First-principles data

| formula | case | functional | remark | result |
|---|---|---|---|---|
| amorphous mixed oxide of indium, gallium and zinc in the atomic proportions 1:3:6 | O atom (bonded to 1 In and 2 Ga; 2.84 Å from the defect) at an O vacancy holding one H (charge +1; as H on metal; the missing O was bonded to 1 Ga and 2 Zn; nearest metals Ga at 1.8 Å, Zn at 1.9 Å, Zn at 2.3 Å, Zn at 2.6 Å and Ga at 3.3 Å) | HSE06 on r²SCAN geometries | such values missed their lab check; a learned potential made the glass | nuclear quadrupole coupling constant C_Q of ¹⁷O 5.40 MHz |
| InGaZnO4 (amorphous, low density, 4.75 g/cm³) | O atom (bonded to 2 In, 1 Ga and 1 Zn at 1.89 to 2.19 Å), quenched structure 3, no defects | LAK on r²SCAN geometries | such values missed their lab check; a learned potential made the glass | nuclear quadrupole coupling constant C_Q of ¹⁷O -2.84 MHz |
| amorphous mixed oxide of indium, gallium and zinc in the atomic proportions 1:1:2 | O atom (bonded to 1 In and 2 Zn at 1.91 to 2.02 Å), quenched structure 5, no defects | LAK on r²SCAN geometries | such values missed their lab check; a learned potential made the glass | nuclear quadrupole coupling constant C_Q of ¹⁷O 4.49 MHz |
| amorphous-phase In2O3 | O atom (bonded to 4 In at 2.10 to 2.21 Å), quenched structure 1, no defects | r²SCAN with semicore states | such values missed their lab check; a learned potential made the glass | nuclear quadrupole coupling constant C_Q of ¹⁷O 2.07 MHz |
| amorphous mixed oxide of indium, gallium and zinc in the atomic proportions 5:1:6 | O atom (bonded to 1 In and 3 Zn at 1.93 to 2.21 Å), quenched structure 4, no defects | r2SCAN | such values missed their lab check; a learned potential made the glass | nuclear quadrupole coupling constant C_Q of ¹⁷O 3.38 MHz; electric-field-gradient (EFG) asymmetry η 0.28 |
| amorphous mixed oxide of indium, gallium and zinc in the atomic proportions 2:2:1 | O atom (bonded to 2 In, 1 Ga and 1 Zn at 1.86 to 2.26 Å), quenched structure 5, no defects | r²SCAN with semicore states | such values missed their lab check; a learned potential made the glass | nuclear quadrupole coupling constant C_Q of ¹⁷O -4.65 MHz |
| non-crystalline In-Ga oxide of metal composition In:Ga = 3:1 | O atom (bonded to 4 In at 2.17 to 2.31 Å), quenched structure 2, no defects | r2SCAN | such values missed their lab check; a learned potential made the glass; the sign means little, as η is near 1 | nuclear quadrupole coupling constant C_Q of ¹⁷O 2.44 MHz; electric-field-gradient (EFG) asymmetry η 0.96 |
| amorphous mixed oxide of indium, gallium and zinc in the atomic proportions 5:1:3 | O atom (bonded to 1 In and 2 Zn; to 2 In and 2 Zn without the defect; 3.71 Å from the defect) at an O vacancy holding two H (charge +2; as one H on metal and a hydroxyl; the missing O was bonded to 2 In and 1 Zn; nearest metals In at 2.0 Å, In at 2.1 Å, Zn at 2.3 Å, In at 3.2 Å and Zn at 3.3 Å) | HSE06 on r²SCAN geometries | such values missed their lab check; a learned potential made the glass | nuclear quadrupole coupling constant C_Q of ¹⁷O -3.75 MHz |
| amorphous mixed oxide of indium, gallium and zinc in the atomic proportions 2:1:1 | O atom (bonded to 3 Ga; 2.55 Å from the defect) at interstitial H (charge -1; as a hydroxyl; nearest metals In at 2.7 Å, In at 2.8 Å, In at 2.9 Å, Ga at 2.9 Å and Ga at 2.9 Å) | r2SCAN | such values missed their lab check; a learned potential made the glass; metals trap two of the electrons, and in HSE06 such forms are almost never as stable as charge +1; includes a lasting rearrangement of the glass; the sign means little, as η is near 1 | nuclear quadrupole coupling constant C_Q of ¹⁷O 4.54 MHz; electric-field-gradient (EFG) asymmetry η 0.96 |
| amorphous mixed oxide of indium, gallium and zinc in the atomic proportions 2:1:3 | O atom (bonded to 2 In and 1 Ga; 3.93 Å from the defect) at interstitial H (charge -1; as a hydroxyl; nearest metals In at 2.5 Å, Zn at 2.7 Å, In at 2.8 Å, In at 2.8 Å and In at 3.1 Å) | r2SCAN | such values missed their lab check; a learned potential made the glass; it may ionize in a larger cell; metals trap two of the electrons, and in HSE06 such forms are almost never as stable as charge +1; includes a lasting rearrangement of the glass | nuclear quadrupole coupling constant C_Q of ¹⁷O 5.46 MHz; electric-field-gradient (EFG) asymmetry η 0.38 |
| amorphous mixed oxide of indium, gallium and zinc in the atomic proportions 3:1:2 | O atom (bonded to 1 In and 2 Ga; 2.77 Å from the defect) at an O vacancy holding two H (charge +2; as one H on metal and a hydroxyl; the missing O was bonded to 2 In, 1 Ga and 1 Zn; nearest metals In at 2.0 Å, In at 2.2 Å, Ga at 2.2 Å, Zn at 2.9 Å and Ga at 3.4 Å) | LAK on r²SCAN geometries | such values missed their lab check; a learned potential made the glass | nuclear quadrupole coupling constant C_Q of ¹⁷O 5.03 MHz |
| amorphous mixed oxide of indium, gallium and zinc in the atomic proportions 10:1:1 | O atom (bonded to 4 In; 3.06 Å from the defect) at an O vacancy (charge +2; the missing O was bonded to 3 In and 1 Zn; nearest metals In at 2.5 Å, In at 2.5 Å, In at 2.6 Å, Zn at 2.7 Å and In at 3.3 Å) | HSE06 on r²SCAN geometries | such values missed their lab check; a learned potential made the glass | nuclear quadrupole coupling constant C_Q of ¹⁷O -2.48 MHz |
| amorphous mixed oxide of indium, gallium and zinc in the atomic proportions 1:3:2 | O atom (bonded to 1 In and 2 Ga at 1.82 to 2.36 Å), quenched structure 4, no defects | r2SCAN | such values missed their lab check; a learned potential made the glass; the sign means little, as η is near 1 | nuclear quadrupole coupling constant C_Q of ¹⁷O -4.74 MHz; electric-field-gradient (EFG) asymmetry η 0.92 |
| amorphous mixed oxide of indium, gallium and zinc in the atomic proportions 1:1:4 | O atom (bonded to 1 Ga and 3 Zn; 2.97 Å from the defect) at an O vacancy holding one H (charge -1; as H on metal; the missing O was bonded to 2 Ga and 1 Zn; nearest metals Ga at 1.8 Å, Zn at 1.9 Å, Ga at 2.7 Å, Ga at 3.1 Å and Ga at 3.4 Å) | LAK on r²SCAN geometries | such values missed their lab check; a learned potential made the glass; it may ionize in a larger cell; metals trap two of the electrons, and in HSE06 such forms are almost never as stable as charge +1 | nuclear quadrupole coupling constant C_Q of ¹⁷O -2.50 MHz |
| amorphous mixed oxide of indium, gallium and zinc in the atomic proportions 1:2:1 | O atom (bonded to 1 In, 1 Ga and 1 Zn; 2.75 Å from the defect) at interstitial H (charge -1; as H on metal; nearest metals Zn at 1.6 Å, Ga at 1.8 Å, In at 3.1 Å, Ga at 3.2 Å and Ga at 3.2 Å) | r2SCAN | such values missed their lab check; a learned potential made the glass; usually not the lowest form at this charge | nuclear quadrupole coupling constant C_Q of ¹⁷O -4.28 MHz; electric-field-gradient (EFG) asymmetry η 0.89 |
| amorphous In-Zn oxide (In:Zn = 5:1) | O atom (bonded to 3 In; to 4 In without the defect; 3.26 Å from the defect) at an O vacancy holding one H (charge -1; as H on metal; the missing O was bonded to 3 In; nearest metals In at 1.9 Å, In at 2.0 Å, In at 2.4 Å, In at 2.7 Å and Zn at 4.0 Å) | LAK on r²SCAN geometries | such values missed their lab check; a learned potential made the glass; the structure isn't a minimum in HSE06; it may ionize in a larger cell; metals trap two of the electrons, and in HSE06 such forms are almost never as stable as charge +1; the sign means little, as η is near 1 | nuclear quadrupole coupling constant C_Q of ¹⁷O -4.31 MHz |
| non-crystalline In-Ga oxide of metal composition In:Ga = 1:1 | O atom (bonded to 1 In and 3 Ga; 3.75 Å from the defect) at interstitial H (charge +1; as a hydroxyl; nearest metals In at 2.7 Å, In at 2.7 Å, In at 2.7 Å, Ga at 3.0 Å and In at 3.3 Å) | LAK on r²SCAN geometries | such values missed their lab check; a learned potential made the glass | nuclear quadrupole coupling constant C_Q of ¹⁷O -3.25 MHz |
| amorphous mixed oxide of indium, gallium and zinc in the atomic proportions 3:1:1 | O atom (bonded to 3 In and 1 Ga; 3.93 Å from the defect) at an O vacancy holding one H (charge -1; as H on metal; the missing O was bonded to 2 In and 2 Zn; nearest metals Ga at 1.6 Å, In at 1.6 Å, Zn at 2.1 Å, Ga at 3.2 Å and Zn at 3.4 Å) | HSE06 on r²SCAN geometries | such values missed their lab check; a learned potential made the glass; it may ionize in a larger cell; metals trap two of the electrons, and in HSE06 such forms are almost never as stable as charge +1 | nuclear quadrupole coupling constant C_Q of ¹⁷O 1.76 MHz |
| amorphous mixed oxide of indium, gallium and zinc in the atomic proportions 4:2:3 | O atom (bonded to 1 In, 2 Ga and 1 Zn; 3.48 Å from the defect) at an O vacancy (charge 0; the missing O was bonded to 3 In; nearest metals In at 1.6 Å, In at 2.0 Å, In at 2.2 Å, Ga at 3.0 Å and Zn at 3.2 Å) | r2SCAN | such values missed their lab check; a learned potential made the glass | nuclear quadrupole coupling constant C_Q of ¹⁷O -1.49 MHz; electric-field-gradient (EFG) asymmetry η 0.87 |
| amorphous mixed oxide of indium, gallium and zinc in the atomic proportions 3:2:1 | O atom (bonded to 2 In and 1 Ga; to 3 In and 1 Ga without the defect; 2.65 Å from the defect) at an O vacancy (charge +2; the missing O was bonded to 3 In and 1 Ga; nearest metals Ga at 2.1 Å, In at 2.3 Å, In at 2.4 Å, In at 2.8 Å and Zn at 2.9 Å) | LAK on r²SCAN geometries | such values missed their lab check; a learned potential made the glass; includes a lasting rearrangement of the glass | nuclear quadrupole coupling constant C_Q of ¹⁷O 4.60 MHz |
| non-crystalline In-Ga oxide of metal composition In:Ga = 2:1 | O atom (bonded to 1 In and 2 Ga; 3.35 Å from the defect) at an O vacancy (charge +2; the missing O was bonded to 2 In and 1 Ga; nearest metals Ga at 1.8 Å, In at 2.5 Å, In at 2.6 Å, In at 2.9 Å and In at 3.4 Å) | LAK on r²SCAN geometries | such values missed their lab check; a learned potential made the glass; includes a lasting rearrangement of the glass | nuclear quadrupole coupling constant C_Q of ¹⁷O 5.66 MHz |
| non-crystalline Ga-Zn oxide of metal composition Ga:Zn = 1:5 | O atom (bonded to 4 Zn; to 3 Zn without the defect; 3.64 Å from the defect) at an O vacancy (charge 0; the missing O was bonded to 4 Zn; nearest metals Zn at 1.4 Å, Zn at 1.9 Å, Zn at 1.9 Å, Ga at 3.3 Å and Zn at 3.5 Å) | LAK on r²SCAN geometries | such values missed their lab check; a learned potential made the glass | nuclear quadrupole coupling constant C_Q of ¹⁷O 3.42 MHz |
| amorphous mixed oxide of indium, gallium and zinc in the atomic proportions 2:3:1 | O atom (bonded to 2 In and 1 Ga at 1.84 to 2.11 Å), quenched structure 1, no defects | HSE06 on r²SCAN geometries | such values missed their lab check; a learned potential made the glass | nuclear quadrupole coupling constant C_Q of ¹⁷O 5.86 MHz |